{"compound": "Ni5 cluster adsorbed on clean MgO(100)", "system": "not reacted with the substrate", "method": "PBEsol", "remark": "the same calculation in r2SCAN+rVV10 missed its lab check; the flat form isn't level", "energy of the heaped or upright form less the flat-lying form [eV]": -1.53}